First-principles data

Formula  Space group  Case  Theory  Site-to-site spread in ¹²¹Sb Mössbauer isomer shift (max − min) [mm/s]  ¹²¹Sb quadrupole coupling constant [mm/s]
Ba6Sr3Pb3Cu6Sn6Sb2S32  R3, rhombohedral  element: Sb  r²SCAN  0.07  0.54